Computed values

formula & symmetry & method & VB spin splitting [meV] & valence-band spin-splitting coefficient α [eV Å] & conduction-band spin splitting [meV] & spin-splitting coefficient α$_{CB}$ [eV Å] \\
\hline
F$_8$IRb & P4/nmm & r2SCAN+SOC & 0.00 & 0.00 & 0.00 & 0.00 \\